Computed values

r2SCAN+rVV10 gives I adsorbed on clean Ag(111), coverage 3.5 nm⁻² (0.86 nm² slab cell) (remark: from a provisional projection) an initial-state average ICOHP of the back bonds to Ag left unbroken, for surface Ag that gains 1 added I neighbors of -0.62 eV and a mean ICOHP of the intact Ag–Ag back bonds after modification, for surface Ag bonded to 1 added I of -0.60 eV.